Ti(CH3)2* + H* -> Ti(CH3)* + CH4* on Si/Ti-terminated C54 TiSi2 (131) (lattice parameters a < b < c) was studied in r2SCAN+rVV10//rev-vdW-DF2 (remark: this method puts whole depositions too far uphill), where its energy change of the surface reaction, each species adsorbed on its own equals 0.53 eV. The etch step (*Si)3CH + F(g) → (*Si)3C• + HF(g) (F• taking H) on fully H-passivated 4H-SiC(000-1) surface, with one H bonded to every outermost C atom (periodic surface cell, 0.98 nm² in area) was studied in r2SCAN+rVV10 (remark: not checked against measurements; on the hexagonally stacked one of this polytype's two terraces), where its reaction energy ΔE = E(separated products) − E(separated reactants) equals -1.61 eV, its ΔE_rxn (separated reactants → adsorbed products, before desorption) equals -2.07 eV and its energy of the desorbed gaseous product relative to its adsorbed state equals 0.45 eV. the SiF2I* → SiF2* + I* step on ZrSi2(021) with Si termination and axes c < a < b was studied in r2SCAN+rVV10//rev-vdW-DF2 (remark: not checked against measurements), where its energy change of the surface reaction, each species adsorbed on its own equals -0.97 eV. AlCl2F* → AlClF* + Cl* on D0₂₃-ZrAl3(110), Al-terminated was studied in rev-vdW-DF2 (remark: this method puts whole depositions too far uphill), where its energy change of the surface reaction, each species adsorbed on its own equals 0.08 eV. Within r2SCAN+rVV10//rev-vdW-DF2, AlH2_ads → AlH_ads + H_ads on aluminum-terminated Ni2Al3(10-11) (remark: this method puts whole depositions too far uphill) is found to have an energy change of the surface reaction, each species adsorbed on its own of -0.20 eV. Within rev-vdW-DF2, hfac* + NH3* → Hhfac* + NH2* on Ir(100) (Hhfac: hexafluoroacetylacetone (enol), hfac: hexafluoroacetylacetonate) (remark: not checked against measurements) is found to have an energy change of the surface reaction, each species adsorbed on its own of -0.21 eV. Ti(CH3)Cl3_ads → Ti(CH2)Cl3_ads + H_ads on aluminum-terminated Al3Ti(110) was studied in optB88-vdW//rev-vdW-DF2 (remark: this method puts whole depositions too far uphill), where its energy change of the surface reaction, each species adsorbed on its own equals 0.45 eV. cyclo[C(CH2CH3)CH2CH2CH2CH2]* → cyclo[C(CH2CH3)CH2CH2CH2CH]* + H* on Co/Si-terminated CoSi2(110) was studied in rev-vdW-DF2 (remark: not checked against measurements), where its energy change of the surface reaction, each species adsorbed on its own equals -0.18 eV. Within r2SCAN+rVV10, the etch step (*Si)2(*SiH)SiH + OH(g) → (*Si)2(*SiH)Si• + H2O(g) (OH• taking H) on Si(100)-2×1 with the dangling bond of every dimer atom saturated by one H (simulation box with 1.18 nm² in-plane area) (remark: not checked against measurements) is found to have a reaction energy ΔE_r (free reactants → free products) of -1.75 eV, a ΔE (separated reactants → adsorbed products) of -2.01 eV and an energy required to desorb the volatile reaction product of 0.26 eV. SiH3OC(CF3)(CHC(CF3)(O))(ads) → SiH2OC(CF3)(CHC(CF3)(O))(ads) + H(ads) on Rh(100) was studied in optB88-vdW//rev-vdW-DF2 (remark: not checked against measurements), where its energy change of the surface reaction, each species adsorbed on its own equals -1.00 eV. the reaction Hf(N(CH3)2)2Cp(NH)* → Hf(N(CH3)2)Cp(NH)* + N(CH3)2* on Hf/N-terminated HfN(100) was studied in r2SCAN+rVV10//rev-vdW-DF2 (remark: this method puts whole depositions too far uphill), where its energy change of the surface reaction, each species adsorbed on its own equals -0.07 eV. The reaction Zn-O + H2 → Zn-H + H-O of one molecule with one Zn-O bond in Zn2SiO4 in non-crystalline form (single 3.4 Å bond chosen for low E_TS, 3 O around the attacked Zn, 1 Si and 1 Zn around the leaving O, whose other bonds make 107° and 120° with this one) was studied in r2SCAN on r2SCAN+rVV10 geometries (remark: the same calculation in r2SCAN+rVV10 missed its lab check on reaction energies; a learned potential made the glass; other bonds change too; the search is unsure in glasses with a metal; reducing the cations instead may be far more favourable; the attacked bond doesn't fully break; counted from a lower form of the glass), where its overall reaction energy from the free gas molecule and guest-free glass to the product (negative if downhill) equals -0.09 eV.